Computed values

r2SCAN meta-GGA gives Al<sub>3</sub>Ni (Pnma) (Fe3C-type structure (c < a < b), (010)[100] shear, other stress components relaxed) a bond distance r_Ni–Al (bond with the largest elongation, shear strain 0%) of 2.457 Å, a bond distance r_Ni–Al (bond with the largest elongation, shear strain 1.4%) of 2.468 Å, a bond distance r_Ni–Al (bond with the largest elongation, shear strain 3.5%) of 2.487 Å, a bond distance r_Ni–Al (bond with the largest elongation, shear strain 7%) of 2.524 Å, a bond distance r_Ni–Al (bond with the largest elongation, shear strain 10.5%) of 2.568 Å and a bond distance r_Ni–Al (bond with the largest elongation, shear strain 14%) of 2.621 Å.